r2SCAN+rVV10//rev-vdW-DF2 gives Ru(CF₃C(O)CC(CF₃)O)* → Ru* + CF₃C(O)CC(CF₃)O* on Ru(0001) (remark: this method puts whole depositions too far uphill) a ΔE_rxn (species adsorbed separately) of 0.18 eV.
rev-vdW-DF2 gives acac* → CH₃C(O)CC(CH₃)O* + H* on the Ir(111) surface (acac: acetylacetonate) (remark: not checked against measurements) a ΔE_rxn (species adsorbed separately) of -0.39 eV.
r2SCAN on r2SCAN+rVV10 geometries predicts that the reaction Al-O + HF → Al-F + H-O of one molecule with one Al-O bond in HfAl₂O₅ with an amorphous structure (for one representative 1.74 Å Al–O bond, attacked Al coordinated by 4 O, leaving O by 3 Al, at 111° and 133° to the breaking bond) (remark: the same calculation in r2SCAN+rVV10 missed its lab check on reaction energies; a learned potential made the glass; other bonds change too; the search is unsure in glasses with a metal; the molecule splits at another bond first; the attacked bond doesn't fully break) has an overall reaction energy from the free gas molecule and guest-free glass to the product (negative if downhill) of -0.16 eV.
rev-vdW-DF2 gives Cu(CF₃C(O)CC(CF₃)O)* → Cu* + CF₃C(O)CC(CF₃)O* on Cu(111) (remark: this method puts whole depositions too far uphill) a ΔE_rxn (species adsorbed separately) of 0.17 eV.